Simulation summary

We ran CCSD(T) with measured sublimation enthalpies and rev-vdW-DF2's formation energy of the solid on the reaction ScCp2Cl(g) + 12 Al(CH3)2Cl(g) → Al3Sc(s) + 2 AlCp(g) + 6 Al(CH3)Cl2(g) + AlCl(g) + 18 CH3(g) and found that its 298 K reaction enthalpy is 36.09 eV.
We ran r²SCAN+rVV10 on one Cl2 molecule in organosilica glass (SiCOH) with equimolar CH3 and Si (model composition Si22C22O33H66) (transition-state structure in one cell's limiting constriction, whose centre lies 1.19 Å from the nearest atom of the undistorted network, shortest contact 2.64 Å from guest Cl to host H) (remark: the glass is a bond-switching model; for the intact gas, which may also react with the glass; what the saddle joins is unconfirmed; the barrier is only a lower bound for its path; one of the path's saddles is unconfirmed, so the barrier may be too low; a lower path may be missing) and found that its rigid-host harmonic ω_max of the guest is 540 cm^-1, its 2nd highest guest harmonic frequency in the frozen-host approximation is 140 cm^-1, its 3rd highest harmonic eigenfrequency of the guest with the glass immobilised is 110 cm^-1, its 4th highest harmonic frequency of the guest (host atoms fixed) is 90 cm^-1 and its 5th highest harmonic frequency of the guest (host atoms fixed) is 70 cm^-1.
We ran r²SCAN-D4/SMD//B3LYP-D4 on the aqueous cleavage of the Ga-N bond of GaCl2(H2O)-NHGa(OH)2(H2O) (a cluster model of GaN) by HCl (3 further explicit waters, etchant at 1 mol/L, its parts already together, a path on which the metal first binds the new group) (remark: this method missed its lab check; the metal has fewer neighbors than in many solids, so may react far more easily than its film; the metal may hold too few waters; ωB97M-V's barriers on metals are below measured ones; forms with a further bridge, which can be much lower, were left out) and found that its free energy of activation ΔG_act (25 °C, max. rise from reactants or any prior minimum) is 65.3 kJ/mol and its log₁₀(k_TST/s⁻¹) per bond (25 °C, [preassociated etchant] = 1 M) is 1.3.
We ran r2SCAN on the interstitial-substitutional N-P pair (P on the Mo site) in molybdenum (Mo) in Im-3m, no. 229 (separated by 3.52 Å, 2 host atoms adjacent to both, 6 Mo around N, 108-site supercell) (remark: not checked against measurements; the interaction reaches far, so further shells and periodic images may matter) and found that its E_bind (> 0 attractive, < 0 repulsive) is 0.128 eV.
When the (Si_Ge + F_O) complex in rutile germanium dioxide (q = +1, C2v) is calculated with RPBE at r²SCAN's lattice, the d_min(Si–O) at the defect is 1.711 Å and the average distance between the defect F atom and 2 neighboring Ge atoms is 2.036 Å.
When the V_Be defect in wurtzite beryllium oxide (net spin moment: 2 μB for charge 0, 1 μB for charge -1) is calculated with DD-r²SCAN, the mass-weighted displacement ΔQ between charge states 0 and -1 is 1.01 amu^½ Å and the ΔR_max between charge states 0 and -1 is 0.18 Å.
We ran r²SCAN+rVV10//rev-vdW-DF2 on the reaction 11/3 Al(CH3CH(CH2)CH3)3(g) + 1/2 [NiCl2]2(g) → NiAl3(s) + 2/3 AlCl3(g) + 11 CH3C(CH2)CH3(g) + 11/2 H2(g) (remark: this method missed its lab check, putting depositions too far uphill) and found that its ZPE-uncorrected reaction energy (electronic energies only) is 4.34 eV, its Gibbs free energy of reaction at 200 °C and 1 bar partial pressure of each gas is -6.14 eV, its Gibbs free energy of reaction at 300 °C and 1 bar partial pressure of each gas is -7.99 eV and its Gibbs free energy of reaction at 400 °C and 1 bar partial pressure of each gas is -9.85 eV.
We ran r2SCAN on vacancy-assisted Zr migration in titanium disilicide (TiSi2) in Cmcm, no. 63 (substituting for Ti, with an Ti vacancy partner, cell setting a < c < b) and found that its Bader charge of Zr in the lowest-energy configuration is 1.33 e, its m_Zr, lowest-energy state is 0 μB, its relaxation volume Ω_rel of the lowest-energy state is 2.4 Å^3, its d_min(Zr-Si) in the lowest-energy configuration is 2.63 Å and its d_min(Zr-Ti) in the lowest-energy configuration is 3.30 Å.
We ran ωB97M-V//ωB97X-D3(BJ) on the pre-reactive complex of the abstraction MoF5 + SiCl3 → MoF4 + SiCl3F in the gas phase (triplet state) (remark: not checked against measurements) and found that its enthalpy relative to the separated reactants at 298 K is -26.3 kJ/mol.
When a Si dangling bond (backed by two Si and one Ge, a model of the Pb1 centre) with added S near the interface of SiO2 on Si0.75Ge0.25(001) coherently strained to Si (z = 1.0 Å into Si0.75Ge0.25, with z = 0 at interface 1) is calculated with HISS (remark: one site in one model; shallow levels aren't counted; a lower structure may be missing; the passivant also bonds to other atoms; its rebonding leaves an atom further out short of a bond; its depth differs with its charge), the energetically favoured charge state with EF at the top of the Si0.75Ge0.25 valence band is 1 e and the favored charge state under n-type-limit conditions, EF = EC of Si0.75Ge0.25 is -1 e.
When chd adsorbed on Mo/Si-terminated tetragonal MoSi2(110) (chd: 1,3-cyclohexadiene) is calculated with RPBE//rev-vdW-DF2 (remark: the same calculation in rev-vdW-DF2 missed its lab check), the chemisorption or physisorption energy (negative if bound) is -0.37 eV and the formation energy ΔEf with respect to gaseous CH4 and H2 is 6.89 eV.
We ran r²SCAN-D4/SMD//B3LYP-D4 on the Si–N bond-breaking reaction of Si(NH2)2(OH)-N(SiH3)2 (a cluster representing silicon nitride) with HF and HCl in water (associative alternative to the most favorable pathway found, 1 M etchant as a preformed complex, 3 added explicit waters) (remark: this method missed its lab check; ωB97M-V's Si-N barriers are far below those from measured etch rates) and found that its free energy of activation ΔG_act (25 °C, max. rise from reactants or any prior minimum) is 51.8 kJ/mol.
We ran transition-state theory with Eckart tunneling on r²SCAN-D4//ωB97X-D3(BJ) on the gas-phase ligand exchange TaH3Cp2 + AlCl3 → TaH3CpCl + AlCpCl2 (remark: not checked against measurements; the pair may be trapped as a complex) and found that its log10 k at 100 °C (high-pressure limit, k in cm³ molecule⁻¹ s⁻¹) is -26.1, its log10 k at 200 °C (high-pressure limit, k in cm³ molecule⁻¹ s⁻¹) is -23.8, its log10 k at 300 °C (high-pressure limit, k in cm³ molecule⁻¹ s⁻¹) is -22.3 and its log10 k at 400 °C (high-pressure limit, k in cm³ molecule⁻¹ s⁻¹) is -21.2.
We ran r2SCAN on the bound N–vacancy pair, with the vacancy on the Mo site, in trimolybdenum silicide (Mo3Si) in Pm-3n, no. 223 (N coordination: 1 Si + 3 Mo, incl. E_f of the Mo vacancy, μ_N from N2(g), μ_Mo from elemental Mo) (remark: not checked against measurements) and found that its solution energy without ZPE correction is 2.84 eV and its solution energy E_sol including zero-point energy is 2.84 eV.
We ran r²SCAN+rVV10 on the band of the rock of NH2 bonded to two Rh (2 modes per cell) at the reacting site after the step N2H4 → NH2* + NH2* (N2H4 dissociates at its N-N bond) on adsorbate-free Rh(111) (simulation cell of 1.0 nm²) (remark: such values missed their lab check in r2SCAN+rVV10; the product may have lower forms) and found that its mean harmonic wavenumber weighted by IR intensity is 643 cm^-1 and its harmonic wavenumber ν̃ of the deuterated analogue (D instead of H) is 480 cm^-1.
When diffusion of interstitial Be in titanium diboride (TiB2) in P6/mmm, no. 191 is calculated with optB86b-vdW on r²SCAN geometries (remark: not checked against measurements; may not be converged with the cell's size), the highest saddle-point energy along the Be diffusion path relative to bulk Be is 6.38 eV.
When the reaction Si-H + CH3OH → Si-OCH3 + H2 of one molecule with one Si-H bond in non-crystalline SiC hydrogenated to 42 at.% H (cell formula Si40C44H60) (for a 1.48 Å Si–H bond picked as representative, Si environment 1 H + 1 C + 2 Si, leaving H attached to 1 Si) is calculated with rev-vdW-DF2 on r²SCAN+rVV10 geometries (remark: not checked against measurements; the glass is a bond-switching model), the initial-state energy (molecule next to the bond) referenced to the free gas and the bare glass is 0.19 eV.
We ran LAK on r²SCAN geometries on an O atom (bonded to 2 In and 2 Ga; to 2 In and 1 Ga without the defect; 3.65 Å from the defect) at an O vacancy holding one H (charge -1; as H on metal; the missing O was bonded to 1 In, 2 Ga and 1 Zn; nearest metals In at 1.6 Å, Ga at 2.0 Å, Ga at 2.1 Å, Zn at 2.7 Å and Ga at 3.5 Å) in a-In–Ga–Zn–O with cation ratio In:Ga:Zn = 2:3:1 (remark: such values missed their lab check; a learned potential made the glass; it may ionize in a larger cell; metals trap two of the electrons, and in HSE06 such forms are almost never as stable as charge +1) and found that its C_Q(¹⁷O) is -2.65 MHz.
We ran DD-r²SCAN on the (V_O + Ga_Hf) complex in HZO (HfZrO4) in Pc, no. 7 (at an O site coordinated by 2 Hf and 1 Zr (mean distance 2.11 Å), magnetic moment 0 μB in charge state +1 and 1 μB in charge state 0, metastable configuration in charge state +1) (remark: one charge is never the lowest (negative U)) and found that its (0/+) CTL above the VBM is 4.47 eV and its (0/+) CTL below the CBM is 1.86 eV.
We ran PBEsol on Ru in the core of the Σ13 (431)[-111] STGB in FCC Cu (substituted for Cu, areal solute concentration 1.02 atoms/nm²) (remark: the functionals differ on the solute's moment) and found that its ruthenium solute magnetic moment is 0.00 μB.
When (111)-oriented polar orthorhombic ZrO2 (space group Pca2_1) between short-circuited (0001)-oriented ruthenium electrodes (6 cation planes thick, hcp Ru strained to fit the film, abrupt single-domain model, polarization counted from cubic fluorite, with 1/2 F added for each outermost cation at its top interface) is calculated with TASK on r²SCAN+rVV10 geometries (remark: not checked against measurements; rough, as the potential in the film isn't linear), the change in mean electron barrier of both interfaces on polarization reversal (Pup − P_down) is 0.10 eV.
We ran PBEsol ΔSCF on r²SCAN+rVV10 geometries on an O atom (in Cl2HHfO; bonded to H and Hf, and to Ga of the surface; donating an H bond to O) of the adsorbed product of the step O-HfCl3* + H2O → O-HfCl2(OH)* + HCl (earlier: HfCl4 binds at O-H and loses Cl as HCl) on amorphous InGaZnO4 with 6.9 OH per nm² (coverage 0.86 per nm²) (remark: not checked against measurements; one small patch, and a learned potential made the glass; the surface is metastable, as it has a lower form; the product may have lower forms) and found that its O 1s binding energy shift relative to O bonded to 2 H in gas-phase H2O is -4.03 eV.
We ran optB88-vdW//rev-vdW-DF2 on the reaction HfCp(NH)Cl3* → HfCp(NH)Cl2* + Cl* on Hf/N-terminated HfN(100) (remark: the same calculation in rev-vdW-DF2 missed its lab check; the saddle has no imaginary mode on a rigid slab) and found that its barrier height from the adsorbed reactant to the transition state is 0.59 eV.
We ran r²SCAN on r²SCAN+rVV10 geometries on an Al atom (bonded to 3 C, and to N of the surface) of intact adsorbed AlEt3 on bare (0001) face of beta-Si3N4 (θ = 0.67 nm⁻²) (remark: the surface is metastable, as it has a lower form; at best metastable, as a reacted form is lower) and found that its Bader charge on Al in the ground state is 2.31 e, its Bader charge on core-ionised Al, counting the hole's positive charge is 2.37 e and its number of electrons gained by the adsorbate on core-hole formation from Bader analysis, which overestimates the charge transfer is 0.29.